DFT results

Q: What does HSE06 on r2SCAN geometries give for a Ga atom (bonded to 5 O; 2.38 Å from the defect) at an O vacancy holding two H (charge +2; as one H on metal and a hydroxyl; the missing O was bonded to 3 In; nearest metals In at 2.1 Å, In at 2.1 Å, In at 2.2 Å, In at 3.0 Å and In at 3.5 Å) in In-Ga-Zn oxide (amorphous, 4:1:1 metal atomic ratio) (remark: such values missed their lab check; a learned potential made the glass; the structure isn't a minimum in HSE06)?
A: The quadrupole coupling C_Q of ⁷¹Ga is 12.8 MHz.

Q: What does r2SCAN+rVV10 on rescaled r2SCAN geometries give for interstitial N in RuTi in Pm-3m (most stable site, N next to 2 Ru and 4 Ti, N taken from NH3 with release of H2) (remark: not checked against measurements)?
A: The solution energy (without zero-point energy) is 0.70 eV and the solution energy (with zero-point energy from r2SCAN) is 0.28 eV.

Q: What does PBEsol on r2SCAN geometries give for Ge substituting for Ni in amorphous Ni50Ta50 (mean over sites) (remark: the same calculation in r2SCAN missed its lab check; a learned potential made the glass; only 2 sites gave a value; sites were chosen for an easy hop of the host's atom)?
A: The activation energy of the vacancy hop relative to Ni's own (barrier difference less binding) is -0.32 eV.

Task: estimate the PBEsol ΔSCF on r2SCAN geometries result for an O atom (bonded to 3 Hf at 2.06 to 2.36 Å and 1 Ti at 2.26 Å; 3.9 Å from the defect's centre; 3.1 Å into the monoclinic HfO2(001) from the electrode's outer plane) at Cl on C's site (0.8 Å into the electrode from the electrode's outer plane) in a stack of m-HfO2(001) between two Ti3AlC(001) contacts (remark: atoms' shifts narrowly missed their lab check; one small model of the interface; includes a wider rearrangement of the stack; the stack's own moments are left out).
Answer: core-level O 1s binding-energy shift (relative to the same atom without the defect) 0.23 eV, initial-state part of the O 1s shift (relative to the same atom without the defect) 0.32 eV and final-state (screening) part of the O 1s shift (relative to the same atom without the defect) -0.09 eV

Task: estimate the r2SCAN+rVV10 result for Ta(NMe2)5 adsorbed on bare Al(111) (coverage 0.91 per nm², intact).
Answer: deformation energy of the surface 0.00 eV, deformation energy of the adsorbate 0.02 eV, interaction energy of the deformed adsorbate and surface -0.80 eV and nonlocal dispersion term of the adsorption energy -0.61 eV

Q: What does r2SCAN molecular dynamics give for the recoil ejection of GeH from the surface of Si0.5Ge0.5(100) with Si–Ge dimers carrying OH on the Si and H on the Ge, the Si end alternating from side to side along the row (kick along the outward normal to the group GeH as a whole, which has 3 Ge-Si bonds to the surface and whose Ge lies 2.14 Å below the highest atom, 1.22 nm² cell at 0 K, one trajectory after a recoil of 8.597 eV, the departing fragment being the kicked atoms with any ligands that hung on them, less any that have broken away)?
A: The kinetic energy of the departing fragment along the normal (at 149.59 fs) is 0.60 eV and the kinetic energy of the departing fragment along the normal (at 193.55 fs) is 0.37 eV.

Q: What does hybrid DFT (HSE06) give for the In-vacancy pair (In_Zn–v_O) in ZnO (net spin 0 μB at charge +3 and 1 μB at charge +2, in a metastable form at charge +2) (remark: one charge is never the lowest (negative U); the pair isn't bound at some charges; such values missed their lab check)?
A: The relaxation energy (charge +3, from the geometry of charge +2) is 1.42 eV.

Q: What does harmonic transition-state theory on optB88-vdW//rev-vdW-DF2 give for the reaction Ni(CH2CHCH2)2* → Ni(CH2CHCH2)(CH2CCH2)* + H* on Ni-terminated δ-Ni2Si(100) (axes b < a < c) precovered with 8.6 SiCl per nm² (1.05 nm² cell) (remark: the same calculation in rev-vdW-DF2 missed its lab check on clean surfaces' barriers; the layer has a lower arrangement that the search missed; the surface itself rearranges; the layer rearranges into a higher form than its reference, and a lower one may exist; the barrier may be too low, as DFT didn't follow the whole path)?
A: The log10 of the forward rate constant in s⁻¹ (200 °C) is -37.9, the log10 of the forward rate constant in s⁻¹ (300 °C) is -29.4, the log10 of the forward rate constant in s⁻¹ (400 °C) is -23.5 and the log10 of the reaction probability per collision from the gas (300 °C, if the layer doesn't block it) is -40.6.